Computed values

We ran optB86b-vdW on Ca4Bi2Te3Br2 (R-3m) and found that its magnetic moment is 0.00 μB per atom.

When Bi$_4$Pt$_3$La$_3$ (I-43d) is calculated with r2SCAN+rVV10, the magnetic moment is 0.00 μB per atom.